| Formula | Symmetry | Case | Theory | Remark | Result |
|---|---|---|---|---|---|
| bcc molybdenum | - | - | r2SCAN (VASP) | not checked against measurements | product ρλ of resistivity and mean free path (constant mean free path) 6.31 ×10⁻¹⁶ Ω m² |
| L10 PdHg | - | r2SCAN-relaxed structure | DFT-HSE06 | - | product ρλ of resistivity and mean free path (constant mean free path, along a) 15.0 ×10⁻¹⁶ Ω m²; product ρλ of resistivity and mean free path (constant mean free path, along c) 9.43 ×10⁻¹⁶ Ω m²; product ρλ of resistivity and mean free path (constant mean free path, from the conductivity's mean over directions) 12.5 ×10⁻¹⁶ Ω m² |
| La2IrIn8 | P4/mmm | r2SCAN structure | LAK | - | product ρλ of resistivity and mean free path (constant mean free path, along a) 14.5 ×10⁻¹⁶ Ω m²; product ρλ of resistivity and mean free path (constant mean free path, along c) 35.6 ×10⁻¹⁶ Ω m²; product ρλ of resistivity and mean free path (constant mean free path, from the conductivity's mean over directions) 18.0 ×10⁻¹⁶ Ω m² |
| Sr₂Au₆Ga₃ | R3̄c | r2SCAN-relaxed structure | LAK | - | product ρλ of resistivity and mean free path (constant mean free path, along a) 26.5 ×10⁻¹⁶ Ω m²; product ρλ of resistivity and mean free path (constant mean free path, along c) 35.2 ×10⁻¹⁶ Ω m²; product ρλ of resistivity and mean free path (constant mean free path, from the conductivity's mean over directions) 28.9 ×10⁻¹⁶ Ω m² |
| Lu4B3C4 | P-1 | r2SCAN structure, axes a < b < c | LAK | - | product ρλ of resistivity and mean free path (constant mean free path, from the conductivity's mean over directions) 25.6 ×10⁻¹⁶ Ω m² |
| BaPt₅ | P6/mmm | r2SCAN-relaxed structure | LAK | - | product ρλ of resistivity and mean free path (constant mean free path, along a) 17.4 ×10⁻¹⁶ Ω m²; product ρλ of resistivity and mean free path (constant mean free path, along c) 10.4 ×10⁻¹⁶ Ω m²; product ρλ of resistivity and mean free path (constant mean free path, from the conductivity's mean over directions) 14.2 ×10⁻¹⁶ Ω m² |
| Al3Ni | Pnma | r2SCAN structure, axes c < a < b | DFT-HSE06 | - | product ρλ of resistivity and mean free path (constant mean free path, along a) 18.3 ×10⁻¹⁶ Ω m²; product ρλ of resistivity and mean free path (constant mean free path, along b) 12.4 ×10⁻¹⁶ Ω m²; product ρλ of resistivity and mean free path (constant mean free path, along c) 15.8 ×10⁻¹⁶ Ω m²; product ρλ of resistivity and mean free path (constant mean free path, from the conductivity's mean over directions) 15.1 ×10⁻¹⁶ Ω m² |
| Zr₅Sn₃Si | P6₃/mcm | r2SCAN-relaxed structure | LAK | - | product ρλ of resistivity and mean free path (constant mean free path, along a) 33.8 ×10⁻¹⁶ Ω m²; product ρλ of resistivity and mean free path (constant mean free path, along c) 14.6 ×10⁻¹⁶ Ω m²; product ρλ of resistivity and mean free path (constant mean free path, from the conductivity's mean over directions) 23.5 ×10⁻¹⁶ Ω m² |